Simulation summary

PdSb2(111)/Mg2Sn(111) interface | r2SCAN+rVV10 (remark: this method failed a lab check: work of separation) | work per unit area to separate the interface into two free surfaces: 1.17 J/m²
Zn3(AsO4)2·8H2O (C2/m), holes | HSE06 + SOC (remark: The holes are so heavy that they may hop rather than move in bands, which the calculation assumes) | thermopower S with 1e+18 carriers/cm³ at 600 K: 770 μV K⁻¹ | thermopower S with 1e+19 carriers/cm³ at 600 K: 571 μV K⁻¹ | thermopower S with 1e+20 carriers/cm³ at 600 K: 373 μV K⁻¹ | thermopower S with 1e+21 carriers/cm³ at 600 K: 176 μV K⁻¹
ZrAuZn (Immm) | r2SCAN meta-GGA | Zr-site Vzz: -0.61 ×10²¹ V/m² | EFG asymmetry parameter η at the Zr site: 0.66 | Zr quadrupolar coupling magnitude: 2.61 MHz | Zr NQR frequency ν_NQR (highest line): 0.732 MHz | Au-site Vzz: 27.1 ×10²¹ V/m² | EFG asymmetry parameter η at the Au site: 0.01
Ba2SrZn2 (Cmmm) | r2SCAN meta-GGA | plasma frequency ωp: 2.27 eV | root mean square (RMS) electron velocity on the Fermi surface: 3.54 ×10⁵ m/s | ρ·λ: 38.0 ×10⁻¹⁶ Ω m² | minimum plasma frequency: 1.54 eV | plasma frequency along the direction where it is highest: 3.18 eV | ρλ along the most favorable axis: 22.0 ×10⁻¹⁶ Ω m²
a-Sc0.9B0.1O1.5/GaSb insulator-semiconductor interface | r2SCAN meta-GGA (remark: a learned potential made the glass; this method failed its lab check) | volumetric mass density of the gate dielectric: 3.549 g/cm3 | electronic dielectric constant of the gate insulator: 4.021
HfTi2AuC (P4/mmm) | r2SCAN meta-GGA | Au-site Vzz: 2.33 ×10²¹ V/m² | EFG asymmetry parameter η at the Au site: 0.00 | Au quadrupolar coupling magnitude: 30.9 MHz | Au NQR frequency ν_NQR (highest line): 15.4 MHz
Sr2SiSe4 (Ama2) | r2SCAN+rVV10 | rms displacement of Sr along the a axis at 298 K: 0.150 Å | root mean square displacement (RMSD) of Sr along the crystallographic b axis at 298 K: 0.129 Å | root mean square atomic displacement (Sr, ∥ c, 298 K): 0.137 Å | rms displacement of Si along the a axis at 298 K: 0.099 Å | root mean square displacement (RMSD) of Si along the crystallographic b axis at 298 K: 0.105 Å | root mean square atomic displacement (Si, ∥ c, 298 K): 0.098 Å
C17H12N2O (P-1) | r2SCAN+rVV10 shifted to the HSE06 gap | Vd: 6.6
Ba4SrAu2O8 (I4/mmm), 197Au Mössbauer spectrum | r2SCAN meta-GGA | quadrupole splitting ΔEQ of Au: 1.94 mm/s | Au-site Vzz: 18.3 ×10²¹ V/m² | EFG asymmetry parameter η at the Au site: 0.00
Sr8MgAu2 (C2/m) | r2SCAN meta-GGA | Au-site Vzz: -6.74 ×10²¹ V/m² | EFG asymmetry parameter η at the Au site: 0.46
Ti4Fe2Ga5 (P2/m) | r2SCAN meta-GGA | mean spins by Hirshfeld partitioning (Fe): 1.30 μB
Pt8Ga2Ge (C2/m) | r2SCAN meta-GGA | EFG asymmetry parameter η at the Ge site: 0.13
Ba2MgTaO6 (Fm-3m) | r2SCAN meta-GGA | magnon stiffness: 707 meV Å² | exchange stiffness: 2.1 pJ/m
Bi2SiO5(110) on La2TiO5(001) | r2SCAN+rVV10 with HSE06 band edges (remark: this method missed its lab check) | barrier height for electrons going from La2TiO5 to Bi2SiO5: -0.72 eV
Rb3BiF7 (Cm) | r2SCAN meta-GGA | energy above the hull (EAH): 43 meV/atom | cohesive energy of the solid: 3.65 eV per atom | ρ_calc: 4.41 g/cm3 | formation enthalpy with spin-orbit coupling: -2.625 eV per atom
BaSi(PO4)2 (C2/m), Nb_Si center, under the most favorable growth conditions for the defect | r2SCAN with HSE06 band edges | charge-state +1 formation energy (EF at the VB maximum): -2.68 eV | charge-state 0 formation energy (EF at the VB maximum): 0.98 eV | charge-state -1 formation energy (EF at the VB maximum): 6.36 eV | charge-state -2 formation energy (EF at the VB maximum): 12.56 eV | charge-state -3 formation energy (EF at the VB maximum): 19.43 eV
Ti3PdPt2Zn2Al (Amm2) | r2SCAN meta-GGA | Pt-site Vzz: 18.3 ×10²¹ V/m² | EFG asymmetry parameter η at the Pt site: 0.07
MgIn2GeN4 (I-42m) | r2SCAN meta-GGA | NLO coefficient d_powder: 0.69 pm/V | largest second-harmonic generation d coefficient for all-parallel polarisations: 0.95 pm/V | nonlinear optical Miller delta δM: 0.005 pm/V
α-Al2O3 (R-3c), Ta on Al's site | r2SCAN with HSE06 band edges | ε(2+/+) − Ev: 4.58 eV | Ec − ε(2+/+): 3.51 eV | ε(+/0) − Ev: 5.63 eV | donor ionization energy (+/0): 2.46 eV
InAs(100)/GaSb(100) interface, coincidence cell 2 | r2SCAN+rVV10 | reversible work per unit area to separate the interface into two free surfaces: 1.74 J/m² | dipole at the interface: -0.02 eV
C14H20AuNS (P-1) | r2SCAN+rVV10 | Au quadrupolar coupling magnitude: 1010 MHz | Au NQR frequency ν_NQR (highest line): 507 MHz
Sr6AuN (C2/m) | r2SCAN+rVV10 | N quadrupolar coupling magnitude: 0.125 MHz | N NQR frequency ν_NQR (highest line): 0.119 MHz
Sr2IrP (Amm2), 193Ir Mössbauer spectrum | r2SCAN+rVV10 | quadrupole splitting ΔEQ of Ir: -8.14 mm/s | Ir-site Vzz: -52.8 ×10²¹ V/m² | EFG asymmetry parameter η at the Ir site: 0.06
monolayer BiOBr on Ga(010) | r2SCAN+rVV10 with HSE06 band edges (remark: this method failed a lab check: a barrier's change between two contacts, against spectra) | Schottky barrier height for electrons: -0.333 eV
La2MgIr2Al (Ibam), 193Ir Mössbauer spectrum | r2SCAN meta-GGA | quadrupole splitting ΔEQ of Ir: -2.88 mm/s | Ir-site Vzz: -18.2 ×10²¹ V/m² | EFG asymmetry parameter η at the Ir site: 0.38
orthorhombic La2TiO5, Mn_Ti center, under the most favorable growth conditions for the defect | r2SCAN with HSE06 band edges (remark: further charges may be stable) | charge-state +1 formation energy (EF at the VB maximum): -1.06 eV | charge-state 0 formation energy (EF at the VB maximum): 0.59 eV
ScFe2NiC (P4/mmm) | r2SCAN + SOC | magnetocrystalline anisotropy K: -0.17 MJ/m³ | magnetocrystalline anisotropy energy: -0.031 meV per magnetic atom
CuMgInTe3 (Cm) | r2SCAN+rVV10 | rms displacement of In along the a axis at 298 K: 0.128 Å | root mean square displacement (RMSD) of In along the crystallographic b axis at 298 K: 0.129 Å | root mean square atomic displacement (In, ∥ c, 298 K): 0.131 Å | rms displacement of Te along the a axis at 298 K: 0.120 Å | root mean square displacement (RMSD) of Te along the crystallographic b axis at 298 K: 0.123 Å | root mean square atomic displacement (Te, ∥ c, 298 K): 0.122 Å
Rb4IrO6 (R-3c) | r2SCAN meta-GGA | Ir-site Vzz: 22.7 ×10²¹ V/m² | EFG asymmetry parameter η at the Ir site: 0.16 | Ir quadrupolar coupling magnitude: 448 MHz | Ir NQR frequency ν_NQR (highest line): 225 MHz
Zr3CoAl3Ge2 (P-62m) | r2SCAN + SOC | magnetocrystalline anisotropy K: 0.13 MJ/m³ | magnetocrystalline anisotropy energy: 0.12 meV per magnetic atom
La2Mg6Ag3 (P-62m) | r2SCAN meta-GGA | stiffness matrix element C11: 56.8 GPa | stiffness matrix element C12: 35.1 GPa | stiffness matrix element C13: 46.0 GPa | stiffness matrix element C33: 43.7 GPa | stiffness matrix element C44: 17.0 GPa
K2PtAs2 (Cmcm) | GW (G0W0 from HSE06) | calculated smallest valence-to-conduction band separation at the same k-point: 1.16 eV | calculated electronic band gap Eg with SOC included: 1.17 eV | calculated minimum direct band gap with spin-orbit coupling: 1.19 eV